Computed values

At the transition-state theory on HSE06-D3(BJ)//r2SCAN+rVV10 level, the reaction Mo(CO)6 → Mo(CO)5* + CO at a full inhibitor layer of trimethoxy(phenyl)silane (bound by SiPh(OMe)3 + H* → SiC8H11O2* + CH4O; 2.1 per nm²) on amorphous SiO2 with 4.1 OH per nm² (1.45 nm² cell, gas at 10 Pa) (remark: not checked against measurements; from a constrained structure, not a true saddle; one patch of a glass that a learned potential made; the slab has a lower form; with estimated vibrations) shows a log10[k(250 °C)/s⁻¹] for the adsorbed precursor state reacting of -7.8.